DFT results

Crystal & Symmetry & Case & Functional & Remark & Result \\
\hline
rhombohedral Sb2Te3 & R-3m & +1.12% shear strain between [1-100] and [0001] & PBEsol+D3(BJ) & - & energy relative to the unstrained cell 0.645 meV/atom; shear stress 0.591 GPa \\
Cd2ZnS2Te & P3m1 & -0.75% uniaxial strain along [1-100] & DFT-PBEsol & - & volume 25.7 Å³ per atom \\
ZrCu$_{3}$S$_{4}$ & P$\bar{4}$3m & -0.5% (001) biaxial strain & DFT-r2SCAN & - & density 4.026 g/cm³; mean distance to the nearest neighbour 2.395 Å; shortest distance from Cu to its first shell of neighbours 2.395 Å; longest distance from Cu to its first shell of neighbours 2.396 Å; strain normal to the (001) plane 0.150 % \\
BaGe$_{4}$O$_{9}$ & P321 & - & DFT-r2SCAN & without LO-TO splitting & highest zone-center phonon frequency 901 cm⁻¹ \\
ScPdSn & P$\bar{6}$2m & +2% strain along the [0001] axis, no transverse cell relaxation & PET-OMat-S (machine-learned potential) & - & energy relative to the unstrained cell 3.093 meV/atom; uniaxial stress, positive in tension 2.436 GPa \\
PdLi$_{6}$ & R$\bar{3}$m & - & PET-OMat-S (machine-learned potential) & - & shear modulus (Hill average) 6.47 GPa; Young's modulus (Hill average) 17.77 GPa; elastic constant C11 42.66 GPa; elastic constant C12 16.78 GPa; elastic constant C13 11.82 GPa; elastic constant C33 42.77 GPa \\
BaSrZn$_{2}$Sn$_{2}$ & P$\bar{3}$m1 & -1.6% (0001) biaxial strain & MACE-MPA-0 (machine-learned potential) & - & volume 29.8 Å³ per atom \\
Sr$_{2}$FeNbO$_{6}$ & I4/m & - & vdW-DF2 & not the ground state; doubtful & hole mass (harmonic mean over directions) 0.794 m_e \\
NpN & Fm$\bar{3}$m & - & DFT-PBEsol & - & volume 13.8 Å³ per atom \\
NaFeH$_{3}$ & P6$_{3}$/mmc & ↑↑↓↓ spin order & AM05 & - & largest spin moment on one atom 0.272 μB \\
RuAuF$_{6}$ & R$\bar{3}$m & - & HISS & - & largest spin moment on one atom 1.995 μB \\
Al8P5As3 & Amm2 & Amm2 order with 38% unlike pairs & DFT-PBEsol & - & formation energy -0.52 eV per atom \\
Sn2NbSe2Te4 & P3m1 & - & rev-vdW-DF2 & - & volume 28.1 Å³ per atom \\
Cu$_{2}$InBi & Pmm2 & - & DFT-HSE06 & - & lowest optical phonon at the zone centre (negative if imaginary) -35.18 cm⁻¹ \\
K$_{2}$Se$_{5}$ & C2/m & - & DFT-PBEsol & - & formation energy -0.59 eV per atom \\
K2NiF4-type Ba$_{2}$SnO$_{4}$ & - & -1% [110] uniaxial strain & r2SCANh & - & onset of strong absorption (10 per μm) 5.217 eV; reflectance at 589 nm 10.55 %; refractive index at 589 nm 1.962; extinction coefficient at 589 nm 0.000; refractive index at 193 nm 2.412; extinction coefficient at 193 nm 0.431 \\